Computed values

When silver(I) fluoride (AgF) (space group Pmmn) is calculated with r2SCAN meta-GGA, the colour CIELAB (L*) is 46, the colour CIELAB (a*) is 1, the colour CIELAB (b*) is 2 and the colour CIELAB (C*) is 2.

We ran r2SCAN + SOC on KLaCr2O8 (space group P21/c) and found that its r2SCAN gap with the coupling is 2.92 eV.

We ran r2SCAN meta-GGA on Nb2FeP (space group P21/m) and found that its states at the Fermi level per eV per atom of its element (Nb 4d) is 0.43, its states at the Fermi level per eV per atom of its element (Fe 3d) is 0.67 and its states at the Fermi level per eV per atom of its element (P 3p) is 0.12.

We ran r2SCAN meta-GGA on Zr2Mn3Fe (space group C2) (remark: metallic, and in good metals electrons carry most of the heat) and found that its bulk over shear modulus is 1.42, its longitudinal sound speed is 4.95 km/s, its transverse sound speed is 2.98 km/s, its mean sound speed is 3.30 km/s, its Debye temperature is 391 K and its minimum lattice thermal conductivity is 0.96 W/(m K).

We ran r2SCAN meta-GGA on Sc2MnAl3 (space group R-3m) and found that its largest spin moment within a sphere is 3.41 μB.

We ran r2SCAN+U on RaNiAtO6 (space group C2) and found that its field gradient Vzz (Ra) is -35.2 ×10²¹ V/m², its field gradient's asymmetry (Ra) is 0.17, its field gradient Vzz (Ni) is -5.32 ×10²¹ V/m², its field gradient's asymmetry (Ni) is 0.28, its quadrupole coupling size (Ni) is 20.8 MHz and its highest NQR line (Ni) is 10.6 MHz.

When C8H8N2Na2O14U (space group P-1) is calculated with r2SCAN+U, the field gradient Vzz (N) is -8.68 ×10²¹ V/m², the field gradient's asymmetry (N) is 0.44, the quadrupole coupling size (N) is 4.29 MHz and the highest NQR line (N) is 3.69 MHz.

We ran r2SCAN meta-GGA on SrCaZn (space group P4/nmm) and found that its bulk modulus is 22 GPa.

We ran r2SCAN meta-GGA on TiRhIr2 (space group P4/mmm) and found that its formation energy is -0.75 eV per atom.

We ran HSE06 hybrid DFT on Ta3Ni5Sb5 (space group C2) and found that its calculated band gap is 0.76 eV.

We ran r2SCAN meta-GGA on Hf3Zr3FeSn2 (space group P-62m) and found that its states at the Fermi level per eV per atom of its element (Hf 5d) is 0.95, its states at the Fermi level per eV per atom of its element (Zr 4d) is 0.85, its states at the Fermi level per eV per atom of its element (Fe 3d) is 0.84, its states at the Fermi level per eV per atom of its element (Sn 5s) is 0.012 and its states at the Fermi level per eV per atom of its element (Sn 5p) is 0.18.

We ran r2SCAN+rVV10 on C4H8Br4STe (space group P-1) and found that its mean Bader charge (C) is -0.04 e, its mean Bader charge (H) is 0.05 e, its mean Bader charge (Te) is 1.39 e, its mean Bader charge (S) is -0.03 e and its mean Bader charge (Br) is -0.41 e.